Computed values

Formula  Symmetry  System  Theory  ⁹Be hyperfine eigenvalue with the smallest magnitude [MHz]  ⁹Be hyperfine eigenvalue with the intermediate magnitude [MHz]  Largest-magnitude principal ⁹Be hyperfine value [MHz]
h-BN  P6₃/mmc, #194  defect pair of a vacancy on the nitrogen sublattice and substitutional beryllium on the boron site, at the measured lattice, charge -1, spin 1/2, about C2v symmetry, nucleus: Be with 2 N at 1.58 Å, part of the defect, 2.23 Å from the atom with the most spin  HSE06 hybrid DFT  -0.65  1.17  1.97